[r²SCAN+rVV10] Co2Si-type distrontium germanide: maximum eigenvalue of the hole effective-mass tensor = 2.65 m_e, energy separation between the highest and second-highest valence bands at the VBM k-point = 0.01 eV, limited electron DOS mass = 0.35 m_e
[DFT (r2SCAN)] TlIn5S8 in #8: maximum eigenvalue of the hole effective-mass tensor = 5.38 m_e, energy separation between the highest and second-highest valence bands at the VBM k-point = 0.29 eV, minimum energy separation to the next conduction band for states near the CBM = 0.54 eV, smallest separation ΔE_min to the next band for near-edge hole states = 0.01 eV
[DFT (r2SCAN)] Ca6GeN2Se in #65: maximum eigenvalue of the hole effective-mass tensor = 0.86 m_e, hole density-of-states effective mass = 0.42 m_e, energy separation between the highest and second-highest valence bands at the VBM k-point = 0.10 eV, smallest separation ΔE_min to the next band for near-edge hole states = 0.03 eV
[DFT (r2SCAN)] Tl2HgSnS4 in #121: maximum eigenvalue of the hole effective-mass tensor = 1.86 m_e, energy separation between the highest and second-highest valence bands at the VBM k-point = 1.03 eV, minimum energy separation to the next conduction band for states near the CBM = 1.14 eV, smallest separation ΔE_min to the next band for near-edge hole states = 0.77 eV, energy of the lowest opposite-spin conduction state above the conduction band minimum = 0.00 eV, energy separation between the VBM and the opposite-spin valence band edge = 0.00 eV
[r²SCAN+rVV10] BaSrSn in P4/nmm: maximum eigenvalue of the hole effective-mass tensor = 1.28 m_e, energy separation between the highest and second-highest valence bands at the VBM k-point = 0.00 eV, minimum energy separation to the next conduction band for states near the CBM = 0.27 eV, smallest separation ΔE_min to the next band for near-edge hole states = 0.00 eV, averaged effective mass of the heavier carrier type (electron or hole) = 0.44 m_e, contrast between electron and hole directions = 2.6
[r²SCAN+rVV10] Rb2NaInI6 in #225: maximum eigenvalue of the hole effective-mass tensor = 1.25 m_e, energy separation between the highest and second-highest valence bands at the VBM k-point = 0.00 eV, minimum energy separation to the next conduction band for states near the CBM = 2.95 eV, smallest separation ΔE_min to the next band for near-edge hole states = 0.00 eV, energy of the lowest opposite-spin conduction state above the conduction band minimum = 0.00 eV, energy separation between the VBM and the opposite-spin valence band edge = 0.00 eV
[r²SCAN+rVV10] K2PdI2Br4 in #12: maximum eigenvalue of the hole effective-mass tensor = 6.088 m_e, energy separation between the highest and second-highest valence bands at the VBM k-point = 0.46 eV, highest conduction- or valence-band effective mass m* in any direction = 6.09 m_e, heavier of the conduction- and valence-band DOS masses = 2.62 m_e
[r²SCAN+rVV10] BaAgP in #194: maximum eigenvalue of the hole effective-mass tensor = 0.95 m_e, energy separation between the highest and second-highest valence bands at the VBM k-point = 0.00 eV, minimum energy separation to the next conduction band for states near the CBM = 0.06 eV, smallest separation ΔE_min to the next band for near-edge hole states = 0.00 eV, averaged effective mass of the heavier carrier type (electron or hole) = 0.52 m_e, contrast between electron and hole directions = 2.8
[DFT (r2SCAN)] Ga3Al2P3S3 in #25: maximum eigenvalue of the hole effective-mass tensor = 27.19 m_e, energy separation between the highest and second-highest valence bands at the VBM k-point = 0.14 eV, minimum vertical separation between the two lowest conduction bands near the CBM = 0.17 eV, smallest separation ΔE_min to the next band for near-edge hole states = 0.04 eV, energy of the lowest opposite-spin conduction state above the conduction band minimum = 0.00 eV, energy separation between the VBM and the opposite-spin valence band edge = 0.00 eV
[DFT (r2SCAN)] NbOBr2 in C2: maximum eigenvalue of the hole effective-mass tensor = 33.56 m_e, hole density-of-states effective mass = 16.18 m_e, energy separation between the highest and second-highest valence bands at the VBM k-point = 1.27 eV, smallest separation ΔE_min to the next band for near-edge hole states = 1.15 eV
[r²SCAN+rVV10] CsIO3 (cesium iodate) in #160: maximum eigenvalue of the hole effective-mass tensor = 1.46 m_e, energy separation between the highest and second-highest valence bands at the VBM k-point = 0.61 eV, minimum energy separation to the next conduction band for states near the CBM = 0.00 eV, smallest separation ΔE_min to the next band for near-edge hole states = 0.53 eV, energy of the lowest opposite-spin conduction state above the conduction band minimum = 0.00 eV, energy separation between the VBM and the opposite-spin valence band edge = 0.00 eV
[DFT (r2SCAN)] AuI (gold monoiodide) in #67: maximum eigenvalue of the hole effective-mass tensor = 0.93 m_e, hole density-of-states effective mass = 0.56 m_e, energy separation between the highest and second-highest valence bands at the VBM k-point = 0.68 eV, smallest separation ΔE_min to the next band for near-edge hole states = 0.62 eV, highest conduction- or valence-band effective mass m* in any direction = 1.13 m_e, heavier of the conduction- and valence-band DOS masses = 1.51 m_e
[DFT (r2SCAN)] T2-MgAl2C2: maximum eigenvalue of the hole effective-mass tensor = 1.74 m_e, energy separation between the highest and second-highest valence bands at the VBM k-point = 0.46 eV, minimum energy separation to the next conduction band for states near the CBM = 2.03 eV, smallest separation ΔE_min to the next band for near-edge hole states = 0.17 eV, energy of the lowest opposite-spin conduction state above the conduction band minimum = 0.00 eV, energy separation between the VBM and the opposite-spin valence band edge = 0.00 eV
[r²SCAN+rVV10] Ag3TeSe3Cl in #160: maximum eigenvalue of the hole effective-mass tensor = 0.77 m_e, energy separation between the highest and second-highest valence bands at the VBM k-point = 0.53 eV, minimum energy separation to the next conduction band for states near the CBM = 0.14 eV, smallest separation ΔE_min to the next band for near-edge hole states = 0.45 eV, energy of the lowest opposite-spin conduction state above the conduction band minimum = 0.00 eV, energy separation between the VBM and the opposite-spin valence band edge = 0.00 eV
[DFT (r2SCAN)] InSnTeI in #31: maximum eigenvalue of the hole effective-mass tensor = 0.79 m_e, energy separation between the highest and second-highest valence bands at the VBM k-point = 0.27 eV, minimum energy separation to the next conduction band for states near the CBM = 1.39 eV, smallest separation ΔE_min to the next band for near-edge hole states = 0.09 eV
[DFT (r2SCAN)] NaCdP in #62: maximum eigenvalue of the hole effective-mass tensor = 1.12 m_e, energy separation between the highest and second-highest valence bands at the VBM k-point = 0.04 eV, minimum energy separation to the next conduction band for states near the CBM = 0.42 eV, smallest separation ΔE_min to the next band for near-edge hole states = 0.00 eV, energy of the lowest opposite-spin conduction state above the conduction band minimum = 0.00 eV, energy separation between the VBM and the opposite-spin valence band edge = 0.00 eV